DFT results

Formula, Method, Remark, Result
NbRh on Ge(001), r²SCAN, -, interface energy 0.55 J/m²
P-6m2 MoP(0001) on P-3m1 SnS2(0001), r2SCAN+rVV10 with HSE06 band edges, this method failed a lab check: a barrier's change between two metals on one substrate, electron barrier 0.51 eV; hole barrier 1.77 eV
Rb₂HgO₂(001) covered by FeGa₃(001), r2SCAN+rVV10, -, work of separation 0.60 J/m²; shortest distance across 1.82 Å; interface dipole 3.72 eV
tetragonal HfO₂(001) covered by ZrRh₃(100), r2SCAN+rVV10, -, shortest distance across 2.07 Å; interface dipole 0.48 eV
BaSrTi₂O₆(110) [perovskite (100)] on top of SrBi₂Ta₂O₉(100), r2SCAN+rVV10 with HSE06 band edges, -, valence offset (film less substrate) 0.02 eV; conduction offset (film less substrate) -0.41 eV
tetragonal HfO₂(001) covered by HfN(100), r2SCAN+rVV10, -, shortest distance across 2.08 Å; interface dipole -1.63 eV
Ca₄P₂O(101) on top of Te₄O₉(0001), r2SCAN+rVV10 with HSE06 band edges, -, valence offset (film less substrate) 1.92 eV; conduction offset (film less substrate) 0.34 eV
"Ge₀.₉₃₇₅Si₀.₀₆₂₅/MgS heterojunction, (110) orientation, at the in-plane lattice constant of GaAs", HSE06 with spin–orbit coupling, this method failed a lab check: barrier for electrons, electron barrier from the first layer into the second 0.536 eV
tetragonal YSi₂(001) covered by Fe(100), r2SCAN+rVV10, -, work of separation 4.21 J/m²; shortest distance across 2.34 Å; contact potential -0.58 eV
"largely disordered NbRh gate on a-Al₂O₃, interfacial oxygen 4.5 nm⁻²", r²SCAN, a learned potential made the glass, work function of the parted electrode 4.909 eV
a-HfO₁.₂₂N₀.₅₂ on ML WSe₂, r²SCAN, a learned potential made the glass; this method failed its lab check, insulator density 9.632 g/cm³; insulator's optical permittivity 5.165
"GaSb₀.₈₁₂₅As₀.₁₈₇₅/GaSb heterojunction, (110) orientation, at the in-plane lattice constant of GaSb", HSE06 with spin–orbit coupling, -, electron barrier from the first layer into the second 0.329 eV; hole barrier from the first layer into the second -0.048 eV; theoretical first layer's gap 0.312 eV; theoretical second layer's gap 0.593 eV
InP(110) on top of CdSnAs₂(110), r2SCAN+rVV10 with HSE06 band edges, not checked against measurements, valence offset (film less substrate) -0.53 eV; conduction offset (film less substrate) 0.66 eV
Lu₂WO₆(001) covered by GdAlO₃(100), r2SCAN+rVV10, -, work of separation 2.42 J/m²; shortest distance across 1.93 Å; interface dipole -0.13 eV
δ-NbN(100) covered by HfSiO₄(110), r2SCAN+rVV10, this method missed its lab check, static permittivity of the film's bulk crystal along the normal 11.4; electronic permittivity of the film's bulk crystal along the normal 3.66
Sn(100)/LiTaO₃(11−20) (lithium niobate type), r2SCAN+rVV10, -, spacing 2.16 Å
"Mo₅Si₃/Si(111) contact, with Er segregation", r²SCAN, -, interface energy 0.72 J/m²
amorphous-SiO₂/mostly crystalline HfO₂ interface with an oxide layer of Al and Ti in a 75:25 ratio, r²SCAN, a learned potential made the glass, threshold shift 0.167 V; added thickness 2.098 Å; energy per cation from its crystalline oxide 0.366 eV
rhombohedral Al₂O₃(01-12) covered by NiSi(001), r2SCAN+rVV10, -, shortest distance across 1.71 Å; interface dipole 0.92 eV
W₃Al gate on a-SiO₂, r²SCAN, a learned potential made the glass, effective work function 4.249 eV; work function of the parted electrode 4.235 eV
Y₂SiO₅(20-1) covered by CoSi₂(111), r2SCAN+rVV10, -, shortest distance across 1.68 Å; interface dipole 2.11 eV
YCu₅(10-10) on Cs₂S(101), r2SCAN+rVV10 with HSE06 band edges, this method failed a lab check: a barrier's change between two metals on one substrate, electron barrier 1.71 eV; hole barrier 1.51 eV
La₄Rh₃/c-BN(110) contact, r²SCAN, -, interface energy 2.59 J/m²
"InP₀.₆₂₅As₀.₃₇₅/Al₀.₁₂₅In₀.₈₇₅P heterojunction, (001) orientation, at the in-plane lattice constant of InP", HSE06 with spin–orbit coupling, -, electron barrier from the first layer into the second 0.342 eV; hole barrier from the first layer into the second 0.275 eV; theoretical first layer's gap 0.956 eV; theoretical second layer's gap 1.573 eV
Sc₃InN(111) on SiS₂(100), r2SCAN+rVV10 with HSE06 band edges, this method failed a lab check: a barrier's change between two metals on one substrate, electron barrier 1.33 eV; hole barrier 2.55 eV
WS₂(0001) covered by ZrB₂(0001), r2SCAN+rVV10, -, shortest distance across 2.60 Å; interface dipole 0.18 eV
amorphous Ge2In2O7 on GaN, r²SCAN, a learned potential made the glass, insulator density 5.299 g/cm³; insulator's optical permittivity 3.501
Ag₅SbS₄(110) covered by Ag₂BaSnSe₄(010), r2SCAN+rVV10, -, work of separation 0.88 J/m²; shortest distance across 2.64 Å; interface dipole -0.25 eV
RuAl(110) on PdSi(011) (MnP structure), r2SCAN+rVV10, this method failed its lab check, work of separation 3.10 J/m²; work of adhesion (at most twice the metal's surface energy) 3.10 J/m²; contact angle 82 degrees
"KTaO₃/Sr₀.₅Pb₀.₅Zr₀.₂₅Ti₀.₇₅O₃ heterojunction, (001) orientation, at the in-plane lattice constant of KTaO₃", a dielectric-dependent hybrid with spin–orbit coupling, -, hole barrier from the first layer into the second -1.090 eV; theoretical first layer's gap 3.775 eV; theoretical second layer's gap 2.647 eV
a-La₀.₈Sr₀.₂O₁.₄ on 4H-SiC, dielectric-dependent PBE0, a learned potential made the glass, theoretical insulator gap 4.932 eV
ZrSe₃(001) on top of tetragonal ZrO₂(001), r2SCAN+rVV10 with HSE06 band edges, -, valence offset (film less substrate) 2.83 eV; conduction offset (film less substrate) -1.92 eV